Calculated properties

Crystal; Symmetry; Functional; Net magnetic moment [μB/atom]
PNTe; Pca2₁; r²SCAN+rVV10; 0.0
CuIn2WO4; P-1; r2SCAN; 0.0
PbRb₂Cl₆; Fm3̄m; HSEsol; 0.0
FeRhO3; Pna21; r²SCAN+U; 0.0